Calculated properties

Crystal, System, Method, Nearest-neighbor Na-Al distance (charge state +1) [Å]
B3 aluminum arsenide, Na interstitial defect (Na_i), DD-RSH-CAM, 2.64